## reaction cyclo[CH(SiH)CHCHCHCH]* → cyclo[CH(Si)CHCHCHCH]* + H* on Ni/Si-terminated NiSi(010) (axes b < a < c)
harmonic transition-state theory on optB88-vdW//rev-vdW-DF2 results
remark: the same calculation in rev-vdW-DF2 missed its lab check on barriers; a lower minimum than the products' lies just after the saddle
log10 kb (s⁻¹ per site, unit coverages) at 300 °C: 11.1

## elementary step acac* + HCOOH* -> Hacac* + HCOO* on the Cu(111) surface, Hacac: acetylacetone (enol), acac: acetylacetonate
harmonic transition-state theory on RPBE//rev-vdW-DF2 results
remark: no saddle, as the path falls straight to the products
log10 of the site-normalized forward rate constant in s⁻¹ at unit coverages, 200 °C: 9.4
log10 of the site-normalized forward rate constant in s⁻¹ at unit coverages, 300 °C: 9.7
log10 of the site-normalized forward rate constant in s⁻¹ at unit coverages, 400 °C: 10.0
log10 kb (s⁻¹ per site, unit coverages) at 300 °C: 4.7

## bare RuAl(110), Si atom (in ClSi; bonded to Cl, and to 2 Ru and Al of the surface) of reacted SiCl2 (split into ClSi (on Al and Ru) and Cl (on Al and Ru)), coverage 1.00 per nm²
r²SCAN ΔSCF on r²SCAN+rVV10 geometries results
remark: its lab check passed, but had no case like this; other products may be lower
EB(Si 2p3/2) (EF = 0, calibrated to one experimental line): 99.63 eV

## perovskite cell of 8 SrHfO₃ units with co-substitution of 1 Hf by Al and 1 O by F, lowest-energy configuration found, zero stress, space group P1, pseudocubic axes with a ≤ b ≤ c
DFT-LDA results
remark: the same calculation in PBEsol on the r2SCAN+rVV10 structure missed its lab check
a-axis high-frequency permittivity ε∞: 4.32
ion-clamped dielectric constant along b: 4.33
optical-frequency dielectric constant for E ∥ c: 4.28

## Hg₃Mg₅ (P6₃/mcm), structure optimized with r2SCAN
r²SCAN+SOC + Boltzmann transport with a constant relaxation time results
remark: the same calculation in r2SCAN missed its lab check on Hall coefficients for a constant mean free path
ordinary RH at 295 K (H ∥ a, low-field limit, negative if electron-like): 5.74 ×10⁻¹⁰ m³/C
ordinary weak-field Hall coefficient at 295 K with the field along the c axis (negative for electron-like carriers): 6.92 ×10⁻¹⁰ m³/C
ordinary RH at 295 K (low-field limit, directional average, negative if electron-like): 6.14 ×10⁻¹⁰ m³/C

## C grain-boundary diffusion in the (10-12)[1-210] symmetric tilt GB of HCP Ru
GGA-PBEsol results
remark: the same calculation in r2SCAN missed its lab check
activation energy for diffusion along [1-210] (including any defect formation energy): 0.91 eV
activation energy for diffusion along [10-1-1] (including any defect formation energy): 2.25 eV
activation energy in the easiest direction minus the bulk value: -0.67 eV
activation enthalpy of s·δ·Dgb relative to volume diffusion, lowest-energy direction: -1.50 eV

## amorphous InGaO_x (In/Ga = 1/2), In atom (neighbours O at 2.08, 2.09, 2.21, 2.27, 2.27 and 2.41 Å; nearest metal Ga at 3.09 Å; 4.67 Å from the defect) at an O vacancy (charge +1; the missing O was bonded to 1 In and 2 Ga; nearest metals In at 2.1 Å, Ga at 2.3 Å, Ga at 2.4 Å, In at 3.1 Å and Ga at 3.5 Å)
HSE06 on r²SCAN geometries results
remark: a learned potential made the glass; this form is never the stable one in HSE06
s contribution to the local spin moment in the PAW sphere: 0.003 electrons
atomic p spin population (PAW sphere): 0.001 electrons
d-orbital spin population in the atom's PAW sphere: 0.001 electrons

## reaction WCl₄(g) → WCl₃(g) + Cl(g)
PBE0-D3(BJ)//ωB97X-D3(BJ) results
remark: not checked against measurements
bond dissociation energy (BDE) at 0 K: 3.84 eV

## halite-type AlN with indium replacing 16.7% of the host cations, 0 GPa, Al₄₀In₈N₄₈ quasirandom supercell, single configuration
HSE06 on r²SCAN+rVV10 geometries results
remark: the same calculation in r2SCAN+rVV10 missed its lab check
energy relative to the wurtzite phase: 496.4 meV per formula unit

## indium gallium zinc oxide (P2/m), gallium-site manganese (MnGa), cation-ordered structure, total magnetic moment 3 μB for q = +1 and 4 μB for q = 0
HSE06 + one-dimensional multiphonon theory results
remark: other routes probably dominate; such values missed their lab check badly, and real capture can be far faster
direct MPE electron capture cross section at 300 K (initial charge +1): 3e-16 cm²
direct MPE electron capture cross section at 150 K (initial charge +1): 3.3e-16 cm²
direct MPE electron capture cross section at 450 K (initial charge +1): 2.9e-16 cm²
direct multiphonon rate coefficient for electron capture at T = 300 K into the defect with initial charge q = +1: 7e-09 cm³/s
Eσ for electron capture near 300 K, initial charge state q = +1: 0.00 eV
direct nonradiative multiphonon hole capture cross section at T = 300 K, initial charge state 0: 1.7e-17 cm²

## clean (0001) surface of cobalt, Cl atom (in Cl2MoO; bonded to Mo) of reacted MoOCl4 (split into Cl2MoO (on Co) and 2 × Cl (on Co)), surface coverage 1.19 nm⁻²
r²SCAN+rVV10 results
remark: other products may be lower
bond length d(Cl-Mo): 2.27 angstrom
height h above the top non-H atom of the adsorbate-free slab: 3.6 angstrom

## MnP-type PtSi(010)–rock-salt TaN(111)–MnP-type PtSi(010) trilayer with 7 atomic planes of Ta-terminated TaN, bottom/middle/top, surface cell ratio 1:4:1, ε_max = 2.9%, in-plane rotation of close-packed rows between adjacent crystals 15° (lower interface), 15° (upper interface)
r²SCAN + Landauer transport results
remark: this method missed its lab check on sharp joins of pure metals; an idealized interface; a layer is distorted or partly rebuilt
specific resistance (resistance × area): 3.65 fΩ m²
mean electron reflectance: 60.8 %
area-normalized Landauer conductance: 0.1664 ×10¹⁵ S/m²

## C at the Cu/β-Si₃N₄ coincidence phase boundary, (111) plane of Cu against (0001) plane of β-Si₃N₄, most stable interstitial configuration, interfacial area of 0.50 nm² per solute, 9:1 surface-cell matching, rotated 0°, strains of -0.3% and -0.3% applied to Si₃N₄
r²SCAN results
remark: not checked against measurements; an idealized interface, with no sites tried inside the Si3N4
segregation energy relative to an interstitial site in bulk Cu (negative = favorable segregation): -1.14 eV

## PH₃ on a-SiO₂ with 2.1 OSiMe3 and 2.1 OH per nm², adsorbed as the whole molecule, 0.69 per square nanometre
RPBE-D3//r²SCAN+rVV10 results
remark: not checked against measurements; one small patch, and a learned potential made the glass; the surface is metastable, as it has a lower form
adsorption energy (negative if bound): -0.26 eV

## monoclinic ZrO₂(-111), hydroxylated (4.5 bridging OH per nm²), reaction Ru(tmm)(CO)3 → Ru(tmm)(CO)2* + CO (Ru(tmm)(CO)3 = tricarbonyl(trimethylenemethane)ruthenium) at a full inhibitor layer of butanethiol (bound by BuSH + OH* → C4H9S* + H2O; 3.0 per nm²), less one molecule per cell,, surface cell area 1.33 nm²
HSE06-D3(BJ)//r²SCAN+rVV10 results
remark: not checked against measurements; other bonds change too
E(adsorbed products) − E(separated reactants): 0.07 eV
ΔE, separated reactants → separated products: 0.39 eV

## clean (110) surface of tungsten, surface W atom (bonded to 10 W, and to O of the adsorbate; level with the adsorbate-free surface's top heavy atom; one of 6 alike) beside reacted RuO4 (split into Ru (on W) and 4 × O (on W)), surface coverage 0.88 nm⁻²
RPBE ΔSCF on r²SCAN+rVV10 geometries results
remark: its lab check passed, but had no case like this; other products may be lower
EB(W 4f7/2) (EF = 0, calibrated to one experimental line): 31.26 eV
W 4f7/2 chemical shift referenced to the substrate's own W 4f7/2 line: -0.13 eV

## surface reaction MoH* + H* = Mo* + H₂* on the (321) facet of Mo
rev-vdW-DF2 results
remark: this method puts whole depositions too far uphill
reaction energy relative to isolated adsorbed species, without coadsorbate interactions: 1.01 eV

## the gas-phase dissociative ionization e⁻ + ZnEt2(OMe2) → ZnEt2 + Me2O⁺ + 2 e⁻
PBE0-D3(BJ)//ωB97X-D3(BJ) results
remark: not checked against measurements
thermodynamic threshold (T = 0 K): 9.84 eV

## clean (0001)-oriented α-Al₂O₃ surface, C atom (in C2H5; bonded to 3 H and C; one of 2 alike) of reacted AlEt3 (split into C2H5Al (on O) and 2 × C2H5 (on Al)), surface coverage 0.73 nm⁻²
r²SCAN ΔSCF on r²SCAN+rVV10 geometries results
remark: not checked against measurements; other products may be lower
C 1s core-level shift with respect to C bound to 3 H and one C in gas-phase triethylaluminum: -1.64 eV
initial-state part of the C 1s shift (relative to C bonded to 3 H and C in gaseous AlEt3): -0.77 eV
final-state (screening) part of the C 1s shift (relative to C bonded to 3 H and C in gaseous AlEt3): -0.87 eV

## beta-Si3N4 (P63/m), Cd on Si's site, net spin 1 μB at charge +1 and 2 μB at charge 0
DD-r²SCAN results
remark: the spin is unsure; a lower electronic state was found; one vibration describes it poorly; from an extrapolated curve; such barriers missed their lab check, and real ones can be far lower
hole capture barrier Eb (classical, CCD, initial charge state q = 0): 0.43 eV

## Sn on Ga's site with added H near the interface of amorphous HfO2 on amorphous InGa3Zn2O8, 2.6 Å into the amorphous InGa3Zn2O8 from interface 1
HSE results
remark: one site in one model; includes a wider rearrangement of the stack; not checked against measurements
passivation reaction energy at the midgap Fermi level of amorphous InGa₃Zn₂O₈, chemical potential set by H₂ molecules (negative if exothermic): -2.51 eV

## indium(III) antimonide (F-43m), Na in an interstitial site at the intrinsic (111) stacking fault, charge state +1, relative to its most stable bulk site on the lower-energy side of the polar fault
PBEsol on rescaled r²SCAN geometries (VASP) results
remark: not checked against measurements; uncertain by about 0.005 eV from the potential step across the fault
E_site (1.8 Å from the fault midplane toward the cation face, neighbors: 3 Sb + 3 In): -0.216 eV

## zirconium boride (P6/mmm), structure type AlB₂, shear plane (10-10), shear direction [0001], other σij = 0
r²SCAN results
remark: past the peak, where the crystal may have given way
strain along the plane normal under 27.6% shear: 19.0 %

## interstitial hydrogen in amorphous In₂O₃, model 1 (180 atoms/cell)
r²SCAN results
remark: a learned potential made the glass; not checked against measurements; the RPA puts such levels lower in energy; the trap may ionise in a larger cell
+1/-1 transition level depth below the conduction band edge, from the global-minimum site of each charge state: -1.18 eV